Calculated properties

According to r2SCAN+rVV10, I4/mmm In(001) on P4/nmm LaOBr(001) (remark: this method failed a lab check: work of separation) has a work of separation of 0.238 J/m².
According to r2SCAN+rVV10, Hf(0001) on Ta2C(01−11) (anti-CdI2 structure) has a work of separation of 4.24 J/m², a work of adhesion (at most twice the metal's surface energy) of 4.24 J/m², a contact angle of 17.1 degrees and a spacing of 2.28 Å.
According to r2SCAN+rVV10, PbFCl-type CaHBr(001) on top of trigonal CaMg₂Sb₂(0001) has a work of separation of 0.294 J/m², a shortest distance across of 2.85 Å and an interface dipole of -0.500 eV.
According to r2SCAN+rVV10, tetragonal HfSiS(001) on top of rhombohedral Al₂O₃(0001), fit 2 has a shortest distance across of 2.50 Å and an interface dipole of -0.346 eV.
At the r2SCAN+rVV10 level, tetragonal CoSn₂(101) on top of tetragonal Ba₂PbO₄(001) (remark: this method failed a lab check: work of separation) shows a work of separation of 0.904 J/m².
At the r2SCAN+rVV10 with HSE06 band edges level, an α-Pt₂Si(112) contact on orthorhombic CaZrO₃(100) (remark: this method failed a lab check: a barrier's change between two metals on one substrate) shows an electron barrier of 1.73 eV and a hole barrier of 3.90 eV.
At the r2SCAN+rVV10 level, orthorhombic HfSi(110) on top of orthorhombic AlGaN₂(010) [wurtzite (10-10)], fit 2 (remark: this method failed a lab check: work of separation) shows a work of separation of 2.09 J/m².
At the r²SCAN level, ZrBeSi (P6₃/mmc, hexagonal) shows a formation energy of -0.79 eV per atom.
According to r2SCAN+rVV10 with HSE06 band edges, Fm-3m SrF2(111) on F-43m CuI(111)A, fit 2 has a valence offset (film less substrate) of -5.12 eV and a conduction offset (film less substrate) of 1.39 eV.
At the r2SCAN+rVV10 level, cubic AlSb(110) on top of rhombohedral RbTmO₂(0001), fit 2 shows a work of separation of 0.321 J/m², a shortest distance across of 3.73 Å and an interface dipole of 2.81 eV.
At the r2SCAN+rVV10 with HSE06 band edges level, cubic NaCl(100) on top of PbFCl-type LaSF(001) shows a valence offset (film less substrate) of -2.07 eV and a conduction offset (film less substrate) of 2.26 eV.
According to r2SCAN+rVV10 with HSE06 band edges, Fm-3m Pd(111) on F-43m BeSe(111)A (remark: this method failed a lab check: a barrier's change between two metals on one substrate) has an electron barrier of 1.99 eV and a hole barrier of 1.34 eV.
At the r2SCAN+rVV10 level, cubic YZn(100) on top of scheelite-type ZrGeO₄(001) (remark: this method failed a lab check: work of separation) shows a work of separation of 2.40 J/m².
At the r2SCAN+rVV10 with HSE06 band edges level, cubic SrO(100) on top of C-type Dy₂O₃(110) (remark: 4f levels left out) shows a valence offset (film less substrate) of 0.708 eV and a conduction offset (film less substrate) of -0.00973 eV.
According to r²SCAN, MgZr₃N (Pm-3m, cubic) has a density of 5.62 g/cm³, an energy above competing phases of 34 meV/atom, a cohesive energy of 5.52 eV/atom and a states at Fermi level of 0.46 per eV per atom.
According to r2SCAN+rVV10, fcc Ni(111) on top of trigonal V₆C₅(0001) has a work of separation of 5.05 J/m², a shortest distance across of 1.85 Å and a contact potential of -0.679 eV.